At the HSE06 hybrid DFT level, a substitutional Cd impurity at the Si site in alpha-quartz SiO2 in P3221, #154 (charge -1, spin 1/2, about C1 symmetry, nucleus: O with 1 Si at 1.57 Å and 1 Cd at 2.05 Å, 2.97 Å from the atom with the most spin) shows an isotropic hyperfine parameter a for ¹⁷O of -7.05 MHz, an anisotropic ¹⁷O hyperfine coupling constant b (A∥ = a + 2b) of -5.26 MHz, a net unpaired spin inside the atomic Voronoi polyhedron of 0.029 electrons, a local s-channel spin population (PAW-sphere projection) of 0.001 electrons and a p contribution to the site's PAW-sphere spin magnetisation of 0.026 electrons.

At the rev-vdW-DF2 level, the band of the Hf-O stretch of OH bonded to two Hf (the lower in wavenumber of 2 such; one mode per cell) at the reacting site after the step O-H* + HfCl4 → O-HfCl3* + HCl on hydroxylated monoclinic HfO2(-111) slab carrying 2.3 bridging and 2.3 terminal OH groups per square nanometer (cell covering 1.3 square nanometres) (remark: not checked against measurements; the product may have lower forms; less sure, as it couples to atoms that were held) shows a per-cell infrared absorption intensity for light polarized normal to the surface of 6.0 km/mol.